First-principles data

## aluminum nitride, vanadium dopant on an Al site, charge -1, spin 3/2, about C1 symmetry, nucleus: Al with 4 N at 1.83 to 1.91 Å, 3.12 Å from the atom with the most spin
HSE06 results
remark: the isotropic part lacks core polarization
principal ²⁷Al hyperfine coupling of smallest magnitude: 7.09 MHz
intermediate-magnitude principal value of the ²⁷Al hyperfine tensor: 7.67 MHz
largest-magnitude principal component of A(²⁷Al): 8.99 MHz